DFT results

We ran PBE0-D3(BJ)/SMD//B3LYP-D4 on the aqueous cleavage of the Si-O bond of Si(OSiH3)(OH)2-OSiH3 (a cluster model of SiO2) by water (helped by NH4⁺) (plus 3 explicit H2O, etchant conc. 1 M, proceeding associatively) (remark: this method missed its lab check; the change with temperature is unreliable) and found that its decadic logarithm of the Eyring–Polanyi rate per bond in s⁻¹ at 80 °C with etchant at 1 mol dm⁻³ is -2.3.
When the aqueous cleavage of the Si-O bond of Si(OSi(OH)3)F2-OSi(OH)3 (a cluster model of SiO2) by F⁻ (3 further explicit waters, etchant at 1 mol/L, associative path) is calculated with LC-ωPBE-D3(BJ)/SMD//B3LYP-D4 (remark: this method missed its lab check; the change with temperature is unreliable), the decadic logarithm of the Eyring–Polanyi rate per bond in s⁻¹ at 80 °C with etchant at 1 mol dm⁻³ is 5.2.
We ran ωB97M-V/C-PCM//B3LYP-D4 on HF-induced splitting of YCl₂(H₂O)-OY(OH)₂(H₂O) (Y₂O₃ model cluster) at its Y–O bond under aqueous conditions (with 3 extra explicit water molecules and 1 M etchant, route where the new group first attaches to the metal) (remark: this method missed its lab check; the change with temperature is unreliable; the metal has fewer neighbors than in many solids, so may react far more easily than its film; the metal may hold too few waters; ωB97M-V's barriers on metals are below measured ones; forms with a further bridge, which can be much lower, were left out) and found that its decadic logarithm of the Eyring–Polanyi rate per bond in s⁻¹ at 80 °C with etchant at 1 mol dm⁻³ is 0.9.
When the aqueous cleavage of the Zn-O bond of Zn(OH)(H2O)2-OGa(OH)2(H2O) (a cluster model of an oxide of In, Ga, Zn or Sn, such as IGZO or ITO) by HF with H3O⁺ (3 further explicit waters, etchant at 1 mol/L, its parts already together, a path on which the metal first binds the new group) is calculated with ωB97M-V/C-PCM//B3LYP-D4 (remark: this method missed its lab check; the change with temperature is unreliable; the metal has fewer neighbors than in many solids, so may react far more easily than its film; the metal may hold too few waters; ωB97M-V's barriers on metals are below measured ones; forms with a further bridge, which can be much lower, were left out), the log10 of the reaction rate per bond in 1/s from the Eyring equation at 80 °C with the preassociated etchant complex at 1 M is 8.3.
When the Si(NH₂)₃-NHSiH₃ + H₃PO₄ reaction in water (Si–N bond breaking, silicon nitride cluster model) (plus 3 explicit H2O, etchant conc. 1 M, proceeding associatively) is calculated with PBE0-D3(BJ)/SMD//B3LYP-D4 (remark: this method missed its lab check; the change with temperature is unreliable; probably overstates the barrier, as another protonated group would leave first; ωB97M-V's Si-N barriers are far below those from measured etch rates), the decadic logarithm of the Eyring–Polanyi rate per bond in s⁻¹ at 80 °C with etchant at 1 mol dm⁻³ is 6.0 and the decadic logarithm of the Eyring–Polanyi rate per bond in s⁻¹ at 160 °C with etchant at 1 mol dm⁻³ is 7.1.
We ran ωB97M-V/C-PCM//B3LYP-D4 on H₃PO₄-induced splitting of Si(OSiH₃)₂Cl-OSiH₃ (SiO₂ model cluster) at its Si–O bond under aqueous conditions (plus 3 explicit H2O, etchant conc. 1 M, proceeding associatively) (remark: this method missed its lab check; the change with temperature is unreliable) and found that its decadic logarithm of the Eyring–Polanyi rate per bond in s⁻¹ at 80 °C with etchant at 1 mol dm⁻³ is -1.5 and its decadic logarithm of the Eyring–Polanyi rate per bond in s⁻¹ at 160 °C with etchant at 1 mol dm⁻³ is -1.1.
When the cleavage of the B–O bond in the borosilicate glass model cluster B(OH)F-OSi(OH)₃ by aqueous HF (plus 3 explicit H2O, etchant conc. 1 M, proceeding associatively) is calculated with LC-ωPBE-D3(BJ)/SMD//B3LYP-D4 (remark: this method missed its lab check; the change with temperature is unreliable), the decadic logarithm of the Eyring–Polanyi rate per bond in s⁻¹ at 80 °C with etchant at 1 mol dm⁻³ is 4.8.
When HF₂⁻-mediated Si–N bond breaking in the Si(OH)₃-NHSiF₃ cluster model of silicon nitride in water (plus 3 explicit H2O, etchant conc. 1 M, proceeding associatively) is calculated with PBE0-D3(BJ)/SMD//B3LYP-D4 (remark: this method missed its lab check; the change with temperature is unreliable; a lower path may exist; ωB97M-V's Si-N barriers are far below those from measured etch rates), the decadic logarithm of the Eyring–Polanyi rate per bond in s⁻¹ at 80 °C with etchant at 1 mol dm⁻³ is 0.2.
We ran PBE0-D3(BJ)/SMD//B3LYP-D4 on the Si–Cl bond-breaking reaction in water between NH₃ and the Si(SiH₃)₃–Cl cluster model of halogen-etched Si (plus 3 explicit H2O, etchant conc. 1 M, proceeding associatively) (remark: this method missed its lab check; the change with temperature is unreliable; rough, as its top isn't a saddle) and found that its decadic logarithm of the Eyring–Polanyi rate per bond in s⁻¹ at 80 °C with etchant at 1 mol dm⁻³ is 4.1.
When the aqueous cleavage of the Si-O bond of SiF2-O in the ring SiF2O(SiH2O)2 (a cluster model of strained SiO2) by HF (3 further explicit waters, etchant at 1 mol/L, associative path) is calculated with r2SCAN-D4/SMD//B3LYP-D4 (remark: this method missed its lab check; the change with temperature is unreliable), the decadic logarithm of the Eyring–Polanyi rate per bond in s⁻¹ at 80 °C with etchant at 1 mol dm⁻³ is 6.0.
When the oxidation of the Si–Sn bond in the SiGeSn cluster model SiH₂(OH)-SnH₃ by H₂O₂ in aqueous solution (3 additional explicit water molecules, 1 M etchant, stepwise oxidation) is calculated with r2SCAN-D4/SMD//B3LYP-D4 (remark: this method missed its lab check; the change with temperature is unreliable; a lower path may exist), the decadic logarithm of the Eyring–Polanyi rate per bond in s⁻¹ at 80 °C with etchant at 1 mol dm⁻³ is 4.0.
We ran PBE0-D3(BJ)/SMD//B3LYP-D4 on H₃PO₄-induced splitting of Si(OH)₃-OSi(OH)₃ (SiO₂ model cluster) at its Si–O bond under aqueous conditions (plus 3 explicit H2O, etchant conc. 1 M, proceeding associatively) (remark: this method missed its lab check; the change with temperature is unreliable) and found that its decadic logarithm of the Eyring–Polanyi rate per bond in s⁻¹ at 80 °C with etchant at 1 mol dm⁻³ is 0.4 and its decadic logarithm of the Eyring–Polanyi rate per bond in s⁻¹ at 160 °C with etchant at 1 mol dm⁻³ is 0.6.